Relaxed structures from a DFT study of these cases:
- bis(N,N'-diisopropylacetamidinato)manganese adsorbed on a full inhibitor layer of (dimethylamino)trimethylsilane (bound by SiMe3(NMe2) + H* → SiC3H9* + C2H7N; 0.7 per nm²) on methylated amorphous SiO2 (a model of SiOCH), with 2.8 Si-CH3 and 1.4 OH per nm²
- the reaction O-H* + Mn(iPr-amd)2 → O-Mn(iPr-amd)* + HiPr-amd (Mn(iPr-amd)2 = bis(N,N'-diisopropylacetamidinato)manganese) at a full inhibitor layer of (dimethylamino)trimethylsilane (bound by SiMe3(NMe2) + H* → SiC3H9* + C2H7N; 0.7 per nm²) on methylated amorphous SiO2 (a model of SiOCH), with 2.8 Si-CH3 and 1.4 OH per nm²
- the reaction O-[C3H9Si]* + Mn(iPr-amd)2 → O-Mn(iPr-amd)* + [C3H9Si]iPr-amd (Mn(iPr-amd)2 = bis(N,N'-diisopropylacetamidinato)manganese) at a full inhibitor layer of (dimethylamino)trimethylsilane (bound by SiMe3(NMe2) + H* → SiC3H9* + C2H7N; 0.7 per nm²) on methylated amorphous SiO2 (a model of SiOCH), with 2.8 Si-CH3 and 1.4 OH per nm²

They can include metastable forms and reference structures, such as a clean host or a free molecule. Learned potentials proposed many of the starting structures, and made any amorphous part.

A slab (C23H62MnN4O56Si30, net moment 5 μB), relaxed in r2SCAN+rVV10 with the first 34 atoms held:
176
Lattice="12.0481 0 0 -0.1842 12.0409 0 0 0 30" pbc="T T F"
H 6.495 8.504 6
H 1.397 2.37 6.221
H 5.891 4.253 6.189
H 11.44 11.547 6.236
O 0.269 11.591 6.618
O 0.771 2.226 6.933
O 8.161 3.645 7.092
H 10.633 4.226 7.212
Si 6.606 3.958 7.436
Si 6.571 8.685 7.449
Si 0.771 0.764 7.654
O 7.192 10.182 7.744
H 2.94 4.14 7.884
Si 9.444 3.98 8.027
O 5.941 2.668 8.148
O 7.549 7.546 8.092
O 5.076 8.57 8.086
O 2.237 0.405 8.21
O 6.488 5.182 8.481
O 9.145 0.083 8.704
O 11.695 0.874 8.784
O 9.067 5.368 8.81
O 3.884 10.753 8.875
O 9.703 2.679 8.951
Si 7.654 6.183 8.968
Si 7.948 10.878 9.001
Si 3.326 0.06 9.346
Si 10.2 1.178 9.301
Si 4.285 9.267 9.312
O 8.806 9.659 9.647
O 2.968 8.441 9.835
O 6.863 11.426 10.101
O 5.329 9.28 10.562
O 2.308 11.819 10.685
Si 3.018 4.3 9.332
O 3.015 5.895 9.472
O 4.473 1.163 9.663
Si 5.37 2.513 9.673
O 4.386 3.744 9.991
O 1.802 3.61 10.158
O 7.301 6.466 10.511
Si 2.849 7.025 10.584
O 6.537 2.62 10.819
O 10.33 1.087 10.904
Si 9.202 9.483 11.211
O 1.408 6.794 11.297
O 10.68 10.034 11.465
O 11.728 3.258 11.551
O 4.132 7.033 11.589
Si 1.298 3.321 11.671
O 9.025 7.967 11.712
Si 7.093 11.467 11.716
Si 10.471 2.325 11.939
O 9.046 3.15 11.882
Si 7.682 7.089 11.943
Si 4.973 8.399 11.917
Si 7.585 2.404 12.045
Si 2.004 0.301 12.128
O 7.949 0.84 12.061
O 8.168 10.342 12.096
O 1.973 1.935 12.211
O 0.312 11.845 12.333
O 6.412 7.956 12.512
O 1.672 4.579 12.657
O 5.86 11.287 12.745
Si 1.148 6.128 12.76
Si 11.432 10.611 12.77
O 3.986 9.252 12.869
O 8.026 5.952 13.009
O 0.288 9.364 13.26
O 2.736 11.623 13.257
O 10.773 1.809 13.429
O 11.685 6.147 13.361
O 7.088 2.738 13.552
H 9.207 3.897 13.771
O 1.92 7.175 13.753
Si 3.358 10.287 13.95
O 10.391 11.227 13.864
Si 1.131 8.496 14.337
Si 5.971 11.239 14.413
Si 10.344 0.68 14.513
H 7.09 9.112 14.499
O 9.173 4.307 14.645
Si 8.487 5.792 14.566
H 8.27 10.375 14.806
O 8.802 1.003 14.864
Si 7.401 1.853 14.928
Si 11.28 6.523 14.934
O 2.265 9.509 14.873
O 4.524 10.729 14.948
O 6.255 0.709 14.962
O 9.688 6.84 14.954
C 7.247 10.065 15.005
H 1.231 2.846 15.11
H 2.307 1.449 15.179
H 6.174 5.523 15.28
O 0.038 7.901 15.373
C 7.029 6.103 15.632
H 6.765 7.161 15.554
O 11.235 0.776 15.828
C 1.705 2.132 15.785
H 11.359 4.248 15.843
H 0.865 5.085 16.033
C 11.827 5.2 16.085
H 7.114 9.906 16.079
H 2.881 6.564 16.341
H 2.396 2.686 16.427
C 7.253 2.798 16.492
H 6.347 3.407 16.507
H 4.392 7.459 16.539
H 1.41 11.029 16.639
H 8.113 3.435 16.684
H 7.191 5.892 16.688
Si 0.461 1.185 16.8
C 3.742 6.708 16.998
H 11.575 5.465 17.114
H 4.297 5.77 17.061
H 9.285 10.865 17.107
H 10.256 9.386 17.219
H 7.173 2.067 17.3
C 1.067 11.675 17.45
H 5.086 11.011 17.466
H 7.471 11.725 17.491
H 10.051 7.263 17.63
H 1.597 8.326 17.677
H 11.207 3.023 17.846
H 3.11 9.24 17.78
C 9.61 10.067 17.774
H 0.389 11.091 18.075
H 1.944 11.922 18.055
H 5.44 0.58 18.178
C 11.796 2.178 18.206
H 8.471 5.426 18.206
C 2.506 8.472 18.269
C 5.5 11.564 18.309
C 3.309 7.175 18.38
C 8.431 9.35 18.367
C 7.006 11.351 18.418
C 9.619 7.222 18.642
N 7.251 9.933 18.575
H 10.209 10.533 18.56
N 8.436 8.06 18.708
H 11.137 1.551 18.814
H 2.659 6.398 18.811
H 0.532 2.569 18.86
H 10.06 5.11 18.917
C 9.202 5.785 18.931
N 4.486 7.352 19.21
H 5.013 11.207 19.222
Mn 6.418 8.151 19.286
H 2.216 8.849 19.252
H 7.558 1.174 19.489
H 11.065 8.65 19.458
C 7.764 0.106 19.592
H 11.557 6.962 19.588
C 10.7 7.64 19.644
H 8.661 12.016 19.669
H 8.743 5.73 19.922
C 4.434 7.27 20.541
H 7.131 11.798 20.525
H 10.296 7.603 20.659
H 3.049 5.714 21.03
H 2.329 7.314 20.974
N 5.555 7.671 21.134
C 3.223 6.765 21.274
H 7.096 5.803 22.339
H 7.847 8.254 22.329
H 3.337 6.85 22.352
C 5.827 7.535 22.548
H 5.406 5.403 22.66
H 6.669 9.525 22.672
C 6.21 6.099 22.907
C 6.951 8.498 22.908
H 4.944 7.817 23.141
H 6.434 6.001 23.972
H 7.199 8.437 23.969

A slab (C23H62MnN4O56Si30, net moment 5 μB), relaxed in r2SCAN+rVV10 with the first 34 atoms held:
176
Lattice="12.0481 0 0 -0.1842 12.0409 0 0 0 30" pbc="T T F"
H 6.495 8.504 6
H 1.397 2.37 6.221
H 5.891 4.253 6.189
H 11.44 11.547 6.236
O 0.269 11.591 6.618
O 0.771 2.226 6.933
O 8.161 3.645 7.092
H 10.633 4.226 7.212
Si 6.606 3.958 7.436
Si 6.571 8.685 7.449
Si 0.771 0.764 7.654
O 7.192 10.182 7.744
H 2.94 4.14 7.884
Si 9.444 3.98 8.027
O 5.941 2.668 8.148
O 7.549 7.546 8.092
O 5.076 8.57 8.086
O 2.237 0.405 8.21
O 6.488 5.182 8.481
O 9.145 0.083 8.704
O 11.695 0.874 8.784
O 9.067 5.368 8.81
O 3.884 10.753 8.875
O 9.703 2.679 8.951
Si 7.654 6.183 8.968
Si 7.948 10.878 9.001
Si 3.326 0.06 9.346
Si 10.2 1.178 9.301
Si 4.285 9.267 9.312
O 8.806 9.659 9.647
O 2.968 8.441 9.835
O 6.863 11.426 10.101
O 5.329 9.28 10.562
O 2.308 11.819 10.685
Si 3.036 4.283 9.321
O 3.061 5.88 9.447
O 4.473 1.16 9.662
Si 5.37 2.508 9.661
O 4.395 3.738 9.999
O 1.826 3.548 10.113
Si 2.859 7.013 10.545
O 7.318 6.363 10.551
O 6.551 2.626 10.769
O 10.365 1.095 10.9
O 1.386 6.753 11.181
Si 9.175 9.462 11.212
O 11.762 3.273 11.525
O 10.654 9.977 11.542
Si 1.328 3.279 11.631
O 4.112 7.051 11.585
O 9 7.93 11.623
O 9.072 3.203 11.7
Si 7.101 11.5 11.73
Si 10.469 2.381 11.887
Si 7.646 2.453 11.947
Si 4.985 8.398 11.923
O 7.98 0.877 12.005
Si 7.692 7.034 11.977
Si 1.958 0.254 12.123
O 8.143 10.336 12.098
O 1.953 1.89 12.221
O 0.268 11.794 12.309
O 6.417 7.933 12.495
O 1.773 4.551 12.569
Si 1.165 6.07 12.634
Si 11.388 10.595 12.836
O 5.911 11.374 12.834
O 4.059 9.259 12.927
O 11.712 5.989 13.234
O 8.08 6.088 13.221
H 4.702 5.598 13.327
O 2.63 11.523 13.255
O 10.702 1.887 13.398
O 7.175 2.845 13.439
O 0.191 9.356 13.444
H 4.313 3.887 13.532
O 1.912 7.148 13.612
H 10.079 8.341 13.915
O 10.374 11.289 13.906
C 4.724 4.766 14.029
H 8.489 9.074 14.028
Si 3.319 10.244 13.979
H 5.764 4.559 14.278
Si 1.095 8.364 14.355
Si 10.269 0.759 14.468
C 9.172 8.39 14.516
Si 5.856 11.469 14.501
Si 8.541 6.667 14.719
O 8.699 0.984 14.768
Si 7.406 1.996 14.824
O 6.126 0.993 14.946
Si 11.481 6.049 14.879
O 2.277 9.357 14.887
H 2.953 5.471 14.976
O 4.404 10.897 14.962
O 9.913 5.865 15.175
H 8.085 10.636 15.247
C 3.928 5.088 15.281
O 0.085 7.532 15.339
H 1.295 4.482 15.42
H 6.811 9.408 15.436
H 11.757 3.732 15.506
H 9.444 8.807 15.488
C 7.042 10.474 15.486
H 3.215 3.074 15.586
C 0.266 4.646 15.73
H 5.628 6.266 15.73
O 11.143 1.01 15.788
O 7.402 6.461 15.803
N 4.636 6.16 15.981
H 8.565 3.705 16.078
C 7.64 3.141 16.231
C 3.732 3.851 16.154
H 6.844 3.875 16.343
H 4.694 3.445 16.472
H 6.88 10.796 16.521
H 1.048 11.002 16.485
H 2.166 6.339 16.602
H 11.576 10.116 16.667
H 0.252 4.789 16.813
H 3.14 4.071 17.045
C 4.205 6.899 17.017
C 0.168 10.878 17.121
H 7.736 2.581 17.161
Si 11.518 0.467 17.301
C 2.743 6.873 17.348
H 3.406 9.706 17.336
H 2.344 7.884 17.426
H 1.472 1.911 17.452
H 10.759 6.867 17.594
Mn 7.035 6.724 17.736
N 5.085 7.587 17.709
H 5.004 10.348 17.665
H 9.052 11.667 17.796
H 9.5 9.05 18
C 0.592 1.733 18.075
C 4.151 9.842 18.12
H 0.513 10.49 18.083
H 0.076 2.686 18.207
C 9.93 0.328 18.266
H 9.438 1.303 18.314
H 2.591 6.386 18.315
H 6.081 2.784 18.667
C 10.969 6.798 18.662
C 4.601 8.519 18.736
H 4.438 4.689 18.846
H 11.037 5.739 18.924
H -0.112 7.272 18.855
H 3.732 10.499 18.887
H 0.939 1.4 19.057
C 9.748 8.952 19.062
N 8.568 6.852 19.155
H 6.582 9.2 19.247
H 10.693 9.467 19.236
H 3.753 8.072 19.272
H 9.917 12.029 19.291
N 6.969 5.313 19.361
C 9.841 7.48 19.437
H 8.967 9.45 19.639
C 6.39 2.932 19.703
C 5.711 8.766 19.747
H 7.449 2.673 19.779
C 4.679 4.747 19.91
C 8.09 5.826 19.858
C 6.146 4.384 20.116
H 4.479 5.766 20.248
H 6.027 7.839 20.228
H 5.819 2.241 20.33
H 4.022 4.061 20.449
H 10.068 7.425 20.511
H 5.378 9.469 20.513
H 9.837 5.337 21.015
C 8.753 5.321 21.114
H 6.359 4.475 21.19
H 8.446 4.303 21.342
H 8.495 5.953 21.968

A slab (C23H62MnN4O56Si30, net moment 5 μB), relaxed in r2SCAN+rVV10 with the first 34 atoms held:
176
Lattice="12.0481 0 0 -0.1842 12.0409 0 0 0 30" pbc="T T F"
H 6.495 8.504 6
H 1.397 2.37 6.221
H 5.891 4.253 6.189
H 11.44 11.547 6.236
O 0.269 11.591 6.618
O 0.771 2.226 6.933
O 8.161 3.645 7.092
H 10.633 4.226 7.212
Si 6.606 3.958 7.436
Si 6.571 8.685 7.449
Si 0.771 0.764 7.654
O 7.192 10.182 7.744
H 2.94 4.14 7.884
Si 9.444 3.98 8.027
O 5.941 2.668 8.148
O 7.549 7.546 8.092
O 5.076 8.57 8.086
O 2.237 0.405 8.21
O 6.488 5.182 8.481
O 9.145 0.083 8.704
O 11.695 0.874 8.784
O 9.067 5.368 8.81
O 3.884 10.753 8.875
O 9.703 2.679 8.951
Si 7.654 6.183 8.968
Si 7.948 10.878 9.001
Si 3.326 0.06 9.346
Si 10.2 1.178 9.301
Si 4.285 9.267 9.312
O 8.806 9.659 9.647
O 2.968 8.441 9.835
O 6.863 11.426 10.101
O 5.329 9.28 10.562
O 2.308 11.819 10.685
Si 3.018 4.3 9.332
O 3.016 5.895 9.469
O 4.474 1.163 9.663
Si 5.371 2.513 9.673
O 4.386 3.744 9.991
O 1.802 3.609 10.156
O 7.299 6.466 10.511
Si 2.849 7.024 10.581
O 6.537 2.621 10.819
O 10.33 1.087 10.904
Si 9.199 9.482 11.212
O 1.407 6.792 11.292
O 11.728 3.258 11.549
O 10.678 10.033 11.468
O 4.132 7.034 11.587
Si 1.298 3.32 11.67
O 9.022 7.966 11.713
Si 7.092 11.467 11.716
Si 10.472 2.325 11.939
O 9.046 3.149 11.883
Si 7.678 7.088 11.943
Si 4.971 8.399 11.917
Si 7.585 2.403 12.045
Si 2.003 0.3 12.128
O 7.949 0.84 12.059
O 8.166 10.342 12.097
O 1.972 1.934 12.21
O 0.311 11.844 12.33
O 6.411 7.955 12.512
O 1.675 4.578 12.655
O 5.86 11.289 12.748
Si 1.15 6.126 12.756
Si 11.433 10.61 12.771
O 3.986 9.253 12.87
O 8.018 5.949 13.008
O 0.29 9.363 13.256
O 2.733 11.623 13.257
O 10.776 1.808 13.428
O 11.688 6.144 13.357
O 7.088 2.736 13.554
O 1.922 7.175 13.748
H 9.213 3.896 13.76
O 10.397 11.226 13.87
Si 3.357 10.288 13.95
Si 1.132 8.494 14.334
Si 5.969 11.238 14.416
Si 10.346 0.68 14.513
H 7.087 9.11 14.491
O 9.183 4.306 14.635
Si 8.492 5.789 14.561
H 8.263 10.369 14.824
O 8.801 0.998 14.857
Si 7.403 1.851 14.928
Si 11.281 6.52 14.927
O 9.69 6.843 14.939
O 2.264 9.508 14.872
O 4.521 10.732 14.95
O 6.257 0.707 14.968
C 7.238 10.058 15.009
H 1.263 2.85 15.148
H 2.3 1.424 15.177
H 6.204 5.478 15.339
O 0.039 7.898 15.369
H 6.754 7.139 15.548
C 7.05 6.092 15.649
O 11.23 0.789 15.832
C 1.721 2.107 15.803
H 11.364 4.244 15.833
H 0.86 5.094 16.053
C 11.82 5.2 16.084
H 7.094 9.887 16.08
H 2.896 6.596 16.258
H 2.432 2.627 16.452
C 7.268 2.792 16.496
H 6.349 3.38 16.531
H 4.382 7.52 16.501
H 1.365 10.996 16.636
H 8.117 3.446 16.673
H 7.248 5.918 16.705
Si 0.46 1.173 16.808
C 3.744 6.741 16.93
H 4.319 5.814 16.973
H 11.548 5.461 17.109
H 9.282 10.808 17.114
H 10.2 9.293 17.165
H 7.22 2.057 17.302
C 1.038 11.647 17.449
H 5.091 11.022 17.505
H 7.488 11.684 17.49
H 9.91 7.126 17.585
H 1.56 8.297 17.632
H 3.053 9.236 17.79
C 9.597 9.985 17.754
H 11.299 3.066 17.866
H 0.351 11.076 18.077
H 1.923 11.876 18.051
H 5.488 0.59 18.209
C 11.81 2.169 18.218
C 2.456 8.44 18.242
C 3.285 7.156 18.32
C 5.529 11.571 18.34
H 8.266 5.392 18.372
C 8.416 9.298 18.376
C 7.031 11.328 18.428
H 10.237 10.409 18.531
C 9.549 7.134 18.625
N 7.249 9.907 18.597
H 2.645 6.353 18.716
N 8.402 8.015 18.741
H 11.084 1.571 18.777
H 0.545 2.478 18.915
H 9.916 5.006 18.885
C 9.1 5.724 18.991
N 4.447 7.333 19.171
H 2.145 8.774 19.235
Mn 6.38 8.159 19.329
H 11.127 8.507 19.281
H 5.048 11.226 19.261
H 7.64 1.152 19.476
H 11.523 6.802 19.469
C 10.713 7.534 19.538
C 7.825 0.081 19.585
H 8.719 11.967 19.647
H 8.765 5.706 20.032
C 4.384 7.175 20.493
H 7.198 11.791 20.528
H 10.37 7.569 20.575
H 3.041 5.552 20.881
H 2.276 7.133 20.903
N 5.485 7.58 21.123
C 3.181 6.592 21.184
H 7.062 5.661 22.189
H 3.281 6.622 22.266
H 7.758 8.119 22.376
H 5.381 5.199 22.47
C 5.753 7.343 22.524
C 6.168 5.892 22.774
H 6.549 9.335 22.806
C 6.854 8.299 22.965
H 4.861 7.558 23.131
H 6.39 5.718 23.829
H 7.097 8.163 24.02

A slab (C7H28O56Si30), relaxed in r2SCAN+rVV10 with the first 34 atoms held:
121
Lattice="12.0481 0 0 -0.1842 12.0409 0 0 0 27.5" pbc="T T F"
H 6.495 8.504 6
H 1.397 2.37 6.221
H 5.891 4.253 6.189
H 11.44 11.547 6.235
O 0.269 11.591 6.618
O 0.771 2.226 6.933
O 8.161 3.645 7.092
H 10.633 4.226 7.212
Si 6.606 3.958 7.436
Si 6.571 8.685 7.449
Si 0.771 0.764 7.654
O 7.192 10.182 7.743
H 2.94 4.14 7.884
Si 9.444 3.98 8.027
O 5.941 2.668 8.148
O 7.549 7.546 8.092
O 5.076 8.57 8.086
O 2.237 0.405 8.21
O 6.488 5.182 8.481
O 9.145 0.083 8.704
O 11.695 0.874 8.784
O 9.067 5.368 8.81
O 3.884 10.753 8.875
O 9.703 2.679 8.951
Si 7.654 6.183 8.968
Si 7.948 10.878 9
Si 3.326 0.06 9.347
Si 10.2 1.178 9.301
Si 4.285 9.267 9.312
O 8.806 9.659 9.647
O 2.968 8.441 9.835
O 6.863 11.426 10.101
O 5.329 9.28 10.562
O 2.308 11.819 10.685
Si 3.016 4.299 9.331
O 3.014 5.894 9.469
O 4.473 1.164 9.663
Si 5.368 2.515 9.671
O 4.384 3.745 9.99
O 1.803 3.603 10.156
O 7.303 6.467 10.514
Si 2.85 7.024 10.581
O 6.538 2.631 10.811
O 10.325 1.085 10.904
Si 9.202 9.482 11.212
O 1.409 6.791 11.293
O 11.729 3.253 11.546
O 10.681 10.029 11.473
O 4.136 7.033 11.584
Si 1.299 3.316 11.67
O 9.019 7.968 11.72
Si 7.092 11.468 11.715
Si 10.471 2.324 11.935
O 9.046 3.152 11.877
Si 7.673 7.093 11.95
Si 4.97 8.402 11.918
Si 7.581 2.413 12.038
Si 2.004 0.297 12.129
O 7.933 0.848 12.058
O 8.176 10.352 12.096
O 1.972 1.931 12.217
O 0.312 11.842 12.329
O 6.41 7.967 12.518
O 1.679 4.574 12.653
O 5.863 11.27 12.746
Si 1.154 6.122 12.756
Si 11.435 10.609 12.777
O 3.979 9.25 12.868
O 7.995 5.958 13.028
O 0.291 9.363 13.266
O 2.733 11.616 13.257
O 10.77 1.809 13.424
O 11.691 6.134 13.356
O 7.078 2.759 13.542
H 9.224 3.892 13.739
O 1.926 7.17 13.748
O 10.406 11.233 13.879
Si 3.355 10.281 13.954
Si 1.133 8.485 14.338
Si 5.961 11.253 14.413
Si 10.326 0.688 14.509
O 9.182 4.288 14.62
Si 8.496 5.772 14.568
H 7.03 9.112 14.735
H 8.265 10.363 14.701
O 8.771 0.99 14.817
O 6.219 0.734 14.935
Si 7.386 1.857 14.907
Si 11.285 6.505 14.928
O 9.693 6.825 14.944
O 2.264 9.501 14.878
O 4.524 10.724 14.95
C 7.264 10.13 15.053
H 2.218 1.124 15.231
H 6.231 5.436 15.426
O 0.044 7.879 15.369
H 1.523 2.718 15.535
C 7.092 6.037 15.721
H 6.795 7.087 15.69
O 11.172 0.843 15.846
H 11.415 4.201 15.771
C 1.818 1.779 16.009
H 0.853 5.115 16.11
C 11.811 5.168 16.076
H 7.256 10.158 16.145
C 7.27 2.76 16.5
H 6.359 3.354 16.562
H 2.639 1.993 16.698
H 8.128 3.398 16.688
H 1.059 10.703 16.696
H 7.351 5.797 16.753
Si 0.39 0.982 16.898
H 11.464 5.384 17.089
H 7.221 2 17.283
C 0.66 11.324 17.499
H 11.844 10.809 17.926
H 11.595 3.038 18.006
C 11.845 2.024 18.322
H 1.428 11.385 18.275
H 10.953 1.582 18.773
H 0.561 2.094 19.1

A slab (C23H62MnN4O56Si30, net moment 5 μB), relaxed in r2SCAN+rVV10 with the first 34 atoms held:
176
Lattice="12.0481 0 0 -0.1842 12.0409 0 0 0 30" pbc="T T F"
H 6.495 8.504 6
H 1.397 2.37 6.221
H 5.891 4.253 6.189
H 11.44 11.547 6.236
O 0.269 11.591 6.618
O 0.771 2.226 6.933
O 8.161 3.645 7.092
H 10.633 4.226 7.212
Si 6.606 3.958 7.436
Si 6.571 8.685 7.449
Si 0.771 0.764 7.654
O 7.192 10.182 7.744
H 2.94 4.14 7.884
Si 9.444 3.98 8.027
O 5.941 2.668 8.148
O 7.549 7.546 8.092
O 5.076 8.57 8.086
O 2.237 0.405 8.21
O 6.488 5.182 8.481
O 9.145 0.083 8.704
O 11.695 0.874 8.784
O 9.067 5.368 8.81
O 3.884 10.753 8.875
O 9.703 2.679 8.951
Si 7.654 6.183 8.968
Si 7.948 10.878 9.001
Si 3.326 0.06 9.346
Si 10.2 1.178 9.301
Si 4.285 9.267 9.312
O 8.806 9.659 9.647
O 2.968 8.441 9.835
O 6.863 11.426 10.101
O 5.329 9.28 10.562
O 2.308 11.819 10.685
Si 3.037 4.284 9.321
O 3.057 5.88 9.447
O 4.472 1.161 9.662
Si 5.37 2.508 9.662
O 4.397 3.741 9.998
O 1.829 3.546 10.113
O 7.317 6.367 10.55
Si 2.858 7.013 10.546
O 6.546 2.623 10.776
O 10.361 1.093 10.9
O 1.387 6.752 11.186
Si 9.176 9.462 11.212
O 11.762 3.272 11.516
O 10.654 9.979 11.542
Si 1.327 3.279 11.63
O 4.112 7.051 11.584
O 9 7.93 11.627
O 9.069 3.202 11.683
Si 7.099 11.496 11.73
Si 10.467 2.385 11.879
Si 7.647 2.454 11.95
Si 4.985 8.398 11.923
O 7.971 0.875 12.02
Si 7.691 7.035 11.976
Si 1.959 0.254 12.124
O 8.145 10.336 12.098
O 1.953 1.89 12.222
O 0.269 11.794 12.315
O 6.417 7.935 12.495
O 1.771 4.55 12.57
Si 1.165 6.07 12.639
Si 11.383 10.599 12.839
O 5.905 11.354 12.827
O 4.052 9.255 12.927
O 11.714 5.983 13.242
O 8.076 6.08 13.214
H 4.723 5.63 13.322
O 2.635 11.526 13.256
O 10.694 1.897 13.391
O 7.198 2.856 13.446
H 4.308 3.917 13.427
O 0.181 9.359 13.452
O 1.909 7.15 13.616
H 10.055 8.343 13.934
O 10.364 11.299 13.901
C 4.73 4.759 13.975
H 8.456 9.059 14.04
Si 3.317 10.242 13.981
H 5.765 4.523 14.215
Si 1.089 8.366 14.358
Si 10.278 0.771 14.469
C 9.143 8.379 14.528
Si 5.857 11.46 14.493
Si 8.531 6.647 14.718
O 8.715 1.009 14.801
Si 7.403 1.996 14.829
O 6.125 0.988 14.915
Si 11.477 6.049 14.886
O 2.27 9.361 14.889
H 2.973 5.45 14.953
O 4.408 10.884 14.965
C 3.933 5.02 15.241
O 9.91 5.86 15.173
H 8.094 10.651 15.24
O 0.079 7.533 15.341
H 3.097 3.039 15.43
H 11.757 3.735 15.519
H 1.292 4.5 15.503
H 9.404 8.792 15.505
H 6.825 9.427 15.482
C 7.053 10.494 15.493
O 11.19 1.022 15.762
C 0.248 4.655 15.763
H 5.666 6.109 15.794
O 7.399 6.409 15.803
C 3.693 3.734 16.027
N 4.667 6.015 16.021
H 8.485 3.677 16.214
C 7.546 3.12 16.264
H 4.637 3.239 16.26
H 6.745 3.856 16.315
H 2.196 6.287 16.547
H 0.89 10.757 16.467
H 6.895 10.854 16.515
H 11.3 10.126 16.682
H 0.18 4.807 16.843
H 3.165 3.923 16.965
H 1.851 1.518 17.128
C 4.235 6.705 17.091
C 0.007 10.789 17.111
H 7.544 2.539 17.187
Si 11.649 0.507 17.26
C 2.754 6.801 17.319
H 2.44 7.846 17.32
H 4.214 9.769 17.479
H 10.899 7.428 17.662
C 1.01 1.582 17.822
Mn 7.137 6.584 17.76
H 0.715 2.631 17.893
N 5.119 7.272 17.879
H 9.174 9.313 17.927
H 9.32 0.133 18.034
H 0.299 10.375 18.08
H 5.805 9.88 18.233
H 2.478 6.373 18.285
C 10.175 0.719 18.38
H 9.877 1.771 18.388
C 4.757 9.633 18.416
H 5.443 3.576 18.516
C 11.035 7.412 18.745
H 1.368 1.266 18.806
C 4.654 8.196 18.92
H 11.276 6.388 19.042
H 11.886 8.054 18.99
C 9.393 9.299 18.999
N 8.651 7.005 19.137
H 7.587 2.448 19.24
H 3.607 7.991 19.166
H 10.213 9.994 19.186
H 4.363 10.336 19.155
H 10.385 0.426 19.411
N 7.362 5.208 19.395
C 9.756 7.887 19.439
C 5.32 3.925 19.544
H 4.728 4.842 19.515
H 8.508 9.658 19.529
C 8.317 5.973 19.911
H 6.525 8.196 20.008
H 4.768 3.165 20.1
C 7.484 2.877 20.237
C 6.686 4.181 20.169
C 5.465 8.007 20.194
H 9.943 7.915 20.521
H 8.488 3.037 20.631
H 5.37 6.989 20.576
H 6.979 2.143 20.871
H 5.122 8.703 20.963
H 6.518 4.531 21.2
H 10.018 5.585 21.164
C 8.943 5.756 21.263
H 8.511 4.909 21.785
H 8.816 6.647 21.883
